monoclinic GeSi<sub>2</sub>N<sub>4</sub> (space group P2<sub>1</sub>/m) / GLLB-SC / electron band mass: 0.41 m_e
InGaAl2Se6 (space group Cm), +1.2% biaxial strain in the (001) plane / DFT-r2SCAN / electron band mass: 0.27 m_e
monoclinic TlNaH<sub>2</sub>O<sub>2</sub> (space group Pm) / mBJ / electron band mass: 0.75 m_e
Ba2AlNbO6 (space group Fm-3m) / PBE+D3(BJ) (remark: doubtful) / electron band mass: 1.03 m_e